First-principles data

At the r²SCAN+rVV10 level, an F atom (bonded to B, and to Al of the surface; one of 2 alike) of intact adsorbed BF3 on amorphous Al₂O₃ with 7.2 F atoms/nm² (adsorption density 0.90 nm⁻²) (remark: one small patch, and a learned potential made the glass; the surface is metastable, as it has a lower form; a bond of the surface opens) shows a r(F-B) of 1.45 Å, a r(F_ads–Al_surf) of 1.96 Å and a vertical distance above the highest heavy atom of the adsorbate-free surface of -1.5 Å. According to r²SCAN+rVV10, an F atom (bonded to B, and to Ti of the surface; one of 2 alike) of intact adsorbed BF3 on clean (100)-oriented TiN surface (adsorption density 0.86 nm⁻²) has a r(F-B) of 1.45 Å, a r(F_ads–Ti_surf) of 2.17 Å and a vertical distance above the highest heavy atom of the adsorbate-free surface of 2.0 Å.